Task: estimate the r²SCAN result for Bi at the coincidence interface of Cu(111) with N-terminated wurtzite AlN(000-1) (one solute atom per 0.72 nm², matched at 13:9 surface cells, rotated by 13.9°, AlN strained by -2.2% and -2.2%) (remark: not checked against measurements; an idealized interface, with no sites tried inside the AlN; the cell's two interfaces act on each other across the thin layer; may depend strongly on the coverage; the fracture surfaces are metastable; the conductor would break within itself first; includes a transfer of charge that parted faces wouldn't have).
Answer: E_seg^FS, solute from a bulk substitutional site in Cu to the AlN fracture surface (negative = binding) -5.22 eV

Task: estimate the r²SCAN result for La segregated at the Σ5 (310)[001] symmetric tilt grain boundary in fcc Cu (1 solute atom per 0.81 nm²) (remark: not checked against measurements).
Answer: surface segregation energy from a substitutional site in bulk Cu, solute at its most stable site on either fracture surface (negative if bound) -3.67 eV